Simulation summary

According to DFT (PBEsol), La1 Si1 (space group P2₁/m, monoclinic) has a mean density of states in a window of roughly ±0.4 eV centred on E_F of 0.817 states/eV per atom.

At the DFT (PBEsol) level, substitutional P on the Ge site (P_Ge) (next to 2 Ge and 2 Si) in Ge4 Si5 Sn3 (space group Pm, monoclinic) (1 of 8 replaced) shows a mean density of states in a window of roughly ±0.4 eV centred on E_F of 0.151 states/eV per atom.